Computed values

compound; system; theory; remark; result
Si3N4 with an overlayer of SiO2; "Si atom (bonded to 3 N at 1.79 to 2.07 Å; 3.5 Å from the defect's centre; 6.2 Å into the amorphous Si3N4 from the interface) at an N vacancy (charge -3; 4.6 Å into the amorphous Si3N4 from the interface) in a stack"; PBEsol ΔSCF on HSE06 geometries; "atoms' shifts narrowly missed their lab check; one small model of the interface; atoms move off their sites; the frozen core made Si's shifts 12% too large in test molecules; not converged with the cell's size"; "Si 2p binding energy shift with respect to the same atom without the defect -3.00 eV; Si 2p initial-state shift referenced to the same atom without the defect -2.78 eV"
a-InGaZnO4 at a low density of 4.75 g/cm³; "O atom (bonded to 1 In, 1 Ga and 1 Zn; 2.98 Å from the defect) at an O vacancy (charge 0; the missing O was bonded to 2 In and 1 Ga; nearest metals In at 1.5 Å, Ga at 1.9 Å, Zn at 3.0 Å, In at 3.1 Å and Ga at 3.4 Å)"; r2SCAN; "not checked against measurements; a learned potential made the glass; includes a lasting rearrangement of the glass; with the core hole its sign may differ"; "initial-state O 1s core-level binding energy shift relative to the O average in the defect-free film 0.26 eV; initial-state O 1s core-level shift (CLS) from the same atom's binding energy in the pristine structure -0.26 eV"
bare Rh(111); Ta atom (bonded to 5 N, and to 2 Rh of the surface) of intact adsorbed Ta(NMe2)5, coverage 1.01 per nm²; RPBE ΔSCF on r²SCAN+rVV10 geometries; "not checked against measurements; at best metastable, as a reacted form is lower; less sure for a transition metal in a compound"; core-level Ta 4f7/2 binding-energy shift (relative to Ta bonded to 5 N in gaseous Ta(NMe2)5, after adding the adsorbate-free surface's work function) 0.12 eV
a-SiO2 (4.1 OH/nm²); "reaction C4H12NSi* + NH3 → C4H14N2Si + H* at a full inhibitor layer of bis(dimethylamino)dimethylsilane (bound by SiMe2(NMe2)2 + H* → SiC4H12N* + C2H7N; 2.1 per nm²), 1.45 nm² periodic slab, gas held at 10 Pa"; transition-state theory on optB88-vdW//r²SCAN+rVV10; "r2SCAN+rVV10 missed its lab check on layers' densities and losses; one patch of a glass that a learned potential made; the slab has a lower form"; "Arrhenius activation energy of the reaction from the adsorbed state at 250 °C 1.10 eV; log k (base 10, k in s⁻¹) for the surface reaction from the adsorbed state at 250 °C 0.4; log10 kr (reverse reaction, kr in s⁻¹) at 250 °C 5.2; activation energy from the local Arrhenius slope for gaseous product desorption at 250 °C 1.17 eV; log10 of the first-order rate constant for desorption of the gaseous product in s⁻¹ at 250 °C 7.4; log10 of the reaction probability per impingement at T = 250 °C -12.5"